Computed values

- inward diffusion of P at the Al-terminated Al3Ti(110) surface, 1.4 P atoms/nm², from its most stable site up to 2.15 Å deep to that 2.15 to 5 Å deep: rev-vdW-DF2 (remark: not checked against measurements; a host atom moved far off its site; metastable, as a structure with a displaced host atom lies over 1 eV lower; the saddle leads to a state with a displaced host atom; not the effective barrier, as the route passes a lower minimum that would trap the atom) energy of the saddle point relative to the starting site (without zero-point energy) 0.61 eV
- nitrogen in-diffusion at the stepped Ru(10-15) surface, θ_N = 4.9 nm⁻² (5 atoms/cell), least-bound atom, IS: lowest subsurface minimum at depth ≤ 2.15 Å, FS: lowest minimum at depth 2.15–4.3 Å, rest of the adlayer still adsorbed: BEEF-vdW on rescaled rev-vdW-DF2 geometries (remark: not checked against measurements; not the effective barrier, as the route passes a lower minimum that would trap the atom) energy of the saddle point relative to the starting site (without zero-point energy) 2.29 eV
- silicon in-diffusion at Pd(111), areal density 1.7 Si nm⁻², inward hop from the lowest-energy on-surface site to the lowest-energy site between 2.15 and 4.3 Å deep: RPBE on rescaled rev-vdW-DF2 geometries (remark: not checked against measurements; the saddle leads to a state with a displaced host atom; not the effective barrier, as the route passes a lower minimum that would trap the atom) energy of the saddle point relative to the starting site (without zero-point energy) 0.45 eV
- diffusion of subsurface O toward the Al-terminated RuAl(100) surface, O_sub → O_ads between lowest-energy sites, starting depth ≤ 2.15 Å, weakest-bound of 4 adatoms per cell (5.6 nm⁻²), the rest coadsorbed: r²SCAN+rVV10 on rescaled rev-vdW-DF2 geometries (remark: not checked against measurements; metastable, as a structure with another adatom moved lies lower; the saddle leads to a state with another adatom moved; not the effective barrier, as the route passes a lower minimum that would trap the atom) energy of the saddle point relative to the starting site (without zero-point energy) 0.27 eV
- near-surface C migration away from the bulk at Al-terminated θ-CuAl<sub>2</sub>(001), from the preferred subsurface site in the top 2.15 Å to the preferred adsorption site, at 1.4 C atoms per nm²: rev-vdW-DF2 (remark: not checked against measurements; a lower minimum on the inner side makes the barrier from there higher; the highest saddle may be that of a move along the surface; not the effective barrier, as the route passes a lower minimum that would trap the atom) energy of the saddle point relative to the starting site (without zero-point energy) 0.74 eV
- inward transport of atomic oxygen at the NbSi<sub>2</sub> (10-12) facet terminated by silicon, θ_O = 4.9 nm⁻² (5 atoms/cell), least-bound atom, IS: lowest subsurface minimum at depth ≤ 2.15 Å, FS: lowest minimum at depth 2.15–4.3 Å, rest of the adlayer still adsorbed: RPBE on rescaled rev-vdW-DF2 geometries (remark: not checked against measurements; not the effective barrier, as the route passes a lower minimum that would trap the atom) energy of the saddle point relative to the starting site (without zero-point energy) 2.26 eV
- inward diffusion of chlorine at the Si-terminated (021) surface of C49 TiSi<sub>2</sub>, axes a < c < b, 1.2 Cl atoms/nm², from its most stable site up to 2.37 Å deep to that 2.37 to 4.73 Å deep: BEEF-vdW on rescaled rev-vdW-DF2 geometries (remark: not checked against measurements; the real surface would probably be partly covered by its own adatoms; metastable, as a structure with a displaced host atom lies over 1 eV lower; the saddle leads to a state with a displaced host atom; not the effective barrier, as the route passes a lower minimum that would trap the atom) energy of the saddle point relative to the starting site (without zero-point energy) 1.86 eV
- outward migration of hydrogen at the Co/Si-terminated (100) surface of CoSi, 1.3 H nm⁻², initial state: lowest-energy site 2.15–4.3 Å deep, final state: lowest-energy site ≤ 2.15 Å deep: BEEF-vdW on rescaled rev-vdW-DF2 geometries (remark: not checked against measurements; not the effective barrier, as the route passes a lower minimum that would trap the atom) energy of the saddle point relative to the starting site (without zero-point energy) 0.35 eV